{"formula": "YTi2Ge2", "sg": "I4/mmm, #139", "xc": "WC", "density of states within about 0.2 eV of the Fermi level [states/eV per atom]": 1.001}
{"formula": "Co2PdSi2", "sg": "P4/mbm", "xc": "LDA", "density of states within about 0.2 eV of the Fermi level [states/eV per atom]": 0.536}
{"formula": "Ga2AlN2As", "sg": "P3m1", "case": "on the lattice of Ga2AlN2P", "xc": "PBEsol", "density of states within about 0.2 eV of the Fermi level [states/eV per atom]": 0.167}
{"formula": "Sr2AuSb", "sg": "P4/mmm, #123", "xc": "PBEsol", "density of states within about 0.2 eV of the Fermi level [states/eV per atom]": 0.300, "mean Fermi velocity [10⁵ m/s]": 6.488, "shear modulus (Hill average) [GPa]": 22.58, "Young's modulus (Hill average) [GPa]": 57.50, "energy relative to the Fm-3m structure [meV/atom]": 76.74, "Poisson's ratio (Hill average)": 0.273}
{"formula": "TaNi6Zn", "sg": "P-6m2, #187", "xc": "HISS", "density of states within about 0.2 eV of the Fermi level [states/eV per atom]": 0.214}
{"formula": "Mg4LaCd", "sg": "P4/mmm, #123", "xc": "r2SCAN", "density of states within about 0.2 eV of the Fermi level [states/eV per atom]": 0.451}
{"formula": "Cs3AgTe", "sg": "P63/m", "xc": "SOGGA", "remark": "doubtful", "density of states within about 0.2 eV of the Fermi level [states/eV per atom]": 0.352}
{"formula": "ordered Si0.5Ge0.125Sn0.375", "sg": "Cmm2, #35", "xc": "PBEsol", "density of states within about 0.2 eV of the Fermi level [states/eV per atom]": 0.044}
{"formula": "beta-MoB", "sg": "Cmcm", "case": "+1.2% biaxial strain in the (100) plane", "xc": "r2SCAN", "density of states within about 0.2 eV of the Fermi level [states/eV per atom]": 0.433, "mean Fermi velocity [10⁵ m/s]": 6.065, "energy relative to the unstrained cell [meV/atom]": 5.807, "mean in-plane stress, positive in tension [GPa]": 7.364}
{"formula": "ScIr2Ga", "sg": "Fm-3m", "case": "+2% biaxial strain in the (110) plane, other dimensions held", "xc": "SCAN+rVV10", "density of states within about 0.2 eV of the Fermi level [states/eV per atom]": 0.100, "energy relative to the unstrained cell [meV/atom]": 18.40, "mean in-plane stress, positive in tension [GPa]": 9.803}
{"formula": "NbTi2InB", "sg": "P4/mmm, #123", "case": "keeping the HfTi2InB lattice", "xc": "HISS", "density of states within about 0.2 eV of the Fermi level [states/eV per atom]": 0.531}
{"formula": "Ga3AlBi3N", "sg": "Pmm2, #25", "xc": "OFR2", "density of states within about 0.2 eV of the Fermi level [states/eV per atom]": 0.313}